{"compound": "tetragonal SnWO5", "space_group": "I4mm", "method": "DFT-PBEsol", "CBM effective mass [m0]": 1.29}
{"compound": "orthorhombic Mn2AlC2", "space_group": "Cmmm", "method": "DFT-PBE", "net magnetization [μB/atom]": 0.2}